At the r²SCAN+rVV10 level, In2Te3 (space group P61) shows a distance to the convex hull of 25 meV/atom, a cohesive energy of the solid of 2.96 eV per atom, a ρ of 5.66 g/cm^3 and a ΔHf (incl. SOC) of -0.391 eV per atom. In experiments on In2Te3 (F-43m), the cohesive energy is 2.72 eV per atom (heats of formation). In experiments on In2Te3 (cubic, F-43m), the formation enthalpy is -191.6 kJ/mol, or -0.3972 eV/atom (298 K). In experiments on In2Te3 (α, F-43m), the density is 5.79 g/cm³ (300 K). At the r²SCAN+U level, MnO24P6Zr4 (space group R-3) shows a main component Vzz of the EFG tensor at Mn of -3.49 ×10²¹ V/m², a η of the EFG at Mn of 0.00, a Mn NQCC (absolute value) of 27.8 MHz, a frequency of the uppermost Mn NQR line of 8.35 MHz, a main component Vzz of the EFG tensor at P of -1.59 ×10²¹ V/m² and a η of the EFG at P of 0.51. At the r2SCAN meta-GGA level, GaPd14Sc (space group P4/mmm) shows a cell volume per atom of 15 Å3/atom. At the r2SCAN meta-GGA level, KErMo2O8 (space group Pbcn) (remark: 4f levels left out) shows a ∂Eg/∂p of -0.3 meV/GPa, a calculated volume deformation potential of the band gap aV of 0.01 eV, a calculated volume deformation potential of the minimum direct band gap of 0.01 eV and a bulk modulus under hydrostatic loading of 32.7 GPa. At the r²SCAN+rVV10 level, Cs2Ac2US6 (space group C2/m) shows an E_f of -2.1 eV per atom. At the r²SCAN+rVV10 level, C4H12O3Si (space group P21/c) shows a valence-band separation Ev1 − Ev2 of 0.00 eV. At the r2SCAN meta-GGA level, Bi2HfO6Sr (space group R3) shows a ∂Eg/∂p of -5.9 meV/GPa, a calculated volume deformation potential of the band gap aV of 0.35 eV, a calculated volume deformation potential of the minimum direct band gap of 1.06 eV and a bulk modulus under hydrostatic loading of 59.8 GPa. According to r²SCAN+SOC, Ba2InS5Y (space group Cmc21) has a spin splitting ΔEVB of 0.00 meV and a spin splitting of the conduction band of 0.00 meV. According to r2SCAN meta-GGA, K3Nb3Si2O13 (space group P-62c) has an oxygen 2p occupation number per atom of 5.0 and a DOS-weighted average of E − E_VBM over occupied O 2p states of -2.46 eV. According to r2SCAN meta-GGA, CaGa2Zn2 (space group I4/mmm) has a zinc 3d occupation number per atom of 10, an occupied Zn 3d band center relative to the Fermi level of -7.47 eV, a gallium 4s occupation number per atom of 1.4, an occupied Ga 4s band center relative to the Fermi level of -6.58 eV, a gallium 4p occupation number per atom of 3.2 and an occupied Ga 4p band center relative to the Fermi level of -2.59 eV. According to r2SCAN meta-GGA, Ba2Pt5Ga4 (space group Fmmm) has a partial DOS of Ba 5d states at EF per eV and Ba atom of 0.28, a partial DOS of Pt 5d states at EF per eV and Pt atom of 0.20, a partial DOS of Ga 4s states at EF per eV and Ga atom of 0.061 and a partial DOS of Ga 4p states at EF per eV and Ga atom of 0.31. At the r2SCAN meta-GGA level, EuNi6S8 (space group R-3) shows a cell volume per atom of 17 Å3/atom. According to r2SCAN meta-GGA, Co5RuSc6 (space group Immm) (remark: metallic, and in good metals electrons carry most of the heat) has a B/G of 1.54, a longitudinal wave velocity of 5.75 km s⁻¹, a transverse acoustic velocity of 3.39 km s⁻¹, a mean sound velocity vm of 3.76 km s⁻¹, a Debye characteristic temperature of 448 K and a κL,min of 1.1 W/m-K. At the r2SCAN meta-GGA level, Nb4PtTa (space group P21/m) shows an average Bader charge of Ta of 0.13 e, an average Bader charge of Nb of 0.33 e and an average Bader charge of Pt of -1.46 e. At the r2SCAN meta-GGA level, In3Si23 (space group Pm-3n) (remark: metallic, and in good metals electrons carry most of the heat) shows a B/G of 1.67, a longitudinal wave velocity of 7.09 km s⁻¹, a transverse acoustic velocity of 4.09 km s⁻¹, a mean sound velocity vm of 4.54 km s⁻¹, a Debye characteristic temperature of 495 K and a κL,min of 1.1 W/m-K. At the HSE06 hybrid DFT level, double perovskite IrLa2O6Zn shows a calculated minimum vertical gap between the valence and conduction bands of 1.45 eV. According to r2SCAN meta-GGA, In3La8Ni (space group P63mc) has a cell volume per atom of 31 Å3/atom. At the r²SCAN shifted to the HSE06 gap level, BaO12Sr3Ti4 (space group P4/mmm) shows a direct optical absorption onset E_onset at 1 μm⁻¹ of 3.64 eV, a calculated absorption onset energy minus bandgap of 0.36 eV, a direct optical absorption onset E_onset at 10 μm⁻¹ of 4.00 eV, an optical absorption coefficient for vertical transitions at a wavelength of 589 nm of 0.00 per μm and a photovoltaic efficiency limit of a 0.5 μm film from direct optical transitions of 0.7 %. At the r2SCAN meta-GGA level, Ag4Ga5Zn (space group C2/m) shows an elastic modulus c11 of 114 GPa, an elastic modulus c12 of 59.9 GPa, an elastic modulus c13 of 53.1 GPa, an elastic modulus c22 of 76.3 GPa, an elastic modulus c23 of 64.7 GPa and an elastic modulus c33 of 128 GPa. At the r²SCAN+U level, nickel trifluoride (space group C2) shows a mh* (25° from c*) of 1.3 m0, a m*h (14° off [10−1]) of 3.3 m0 and a hole mass along the b-axis of 13 m0. At the r2SCAN meta-GGA level, B4Co4Mg (space group Cmme) shows an average Bader charge of Mg of 1.67 e, an average Bader charge of Co of -0.02 e and an average Bader charge of B of -0.40 e. According to r2SCAN meta-GGA, CrCoIr2 (space group Amm2) has a partial DOS of Cr 3d states at EF per eV and Cr atom of 0.69, a partial DOS of Co 3d states at EF per eV and Co atom of 0.95 and a partial DOS of Ir 5d states at EF per eV and Ir atom of 0.58. According to r2SCAN meta-GGA, Na2BiPuS4 (space group P2/m) has a bismuth 6s occupation number per atom of 2.0, a DOS-weighted average of E − E_VBM over occupied Bi 6s states of -10.36 eV, a bismuth 6p occupation number per atom of 2.1, a plutonium 6d occupation number per atom of 2.0, a plutonium 5f occupation number per atom of 5.3 and a DOS-weighted average of E − E_VBM over occupied Pu 5f states of -0.51 eV. At the r2SCAN meta-GGA level, Cu5Pd6Zn (space group Cmmm) shows a partial DOS of Pd 4d states at EF per eV and Pd atom of 0.16, a partial DOS of Cu 3d states at EF per eV and Cu atom of 0.15 and a partial DOS of Zn 3d states at EF per eV and Zn atom of 0.005. According to r2SCAN meta-GGA, Ac3BiK4O8 (space group R-3m) has a cell volume per atom of 19 Å3/atom. According to r2SCAN meta-GGA, LaCe3Pr2N6 (space group C2/m) has a shortest Ce–N distance of 2.50 angstrom, a shortest Pr–N distance of 2.62 angstrom and a shortest La–N distance of 2.64 angstrom. According to r2SCAN meta-GGA, Ag5Al6Ga (space group C2/m) has a main component Vzz of the EFG tensor at Ga of -8.13 ×10²¹ V/m², a η of the EFG at Ga of 0.06, a Ga NQCC (absolute value) of 33.6 MHz and a frequency of the uppermost Ga NQR line of 16.8 MHz. According to r2SCAN meta-GGA, MnSb2Zr (space group P-3m1) has an intensity reflection coefficient at 450 nm of 48 %, an intensity reflection coefficient at 550 nm of 47 %, an intensity reflection coefficient at 633 nm of 46 % and an intensity reflection coefficient at 650 nm of 46 %. According to r2SCAN meta-GGA, AlCuSe4Zn2 (space group I-42m) has a ⟨V_Bader⟩(Cu) of 15.5 Å^3, a ⟨V_Bader⟩(Zn) of 14.5 Å^3, a ⟨V_Bader⟩(Al) of 6.4 Å^3 and a ⟨V_Bader⟩(Se) of 31.6 Å^3. According to r2SCAN meta-GGA, Ba3MgIrO6 (space group R-3c) has an effective mass of electrons of 5.40 m0. According to r2SCAN meta-GGA, NbPTi2 (space group Cmcm) has an elastic modulus c44 of 79.7 GPa, an elastic modulus c55 of 98.8 GPa and an elastic modulus c66 of 97.9 GPa. According to r2SCAN meta-GGA, AcCl2NaO (space group P4/nmm) has an average Bader charge of Na of 0.89 e, an average Bader charge of Ac of 2.26 e, an average Bader charge of O of -1.43 e and an average Bader charge of Cl of -0.85 e.